Computed values

When Ca3Mn2O7(100) surface (Cmc2_1) (terminated by O over Ca) is calculated with r2SCAN+U, the outer atoms move out from slab middle (O) is 0.00 Å.
When the (110) surface of YPd2Sb (Fm-3m) (ending in YPd2Sb over YPd2Sb) is calculated with r²SCAN, the outer atoms move out from slab middle (Y) is 0.21 Å, the outer atoms move out from slab middle (Pd) is -0.21 Å and the outer atoms move out from slab middle (Sb) is -0.03 Å.
We ran r2SCAN+rVV10 on the (110) surface of La4AsP3 (Cmmm) (ending in half a plane of AsP over 2 La) and found that its outer atoms move out from slab middle (P) is -0.40 Å and its outer atoms move out from slab middle (As) is -0.25 Å.
When CuGaSnS4(100) surface (I-4) (terminated by a half-occupied layer of S over a half-occupied layer of S and CuGaSn) is calculated with r²SCAN, the outer atoms move out from slab middle (S) is -0.08 Å.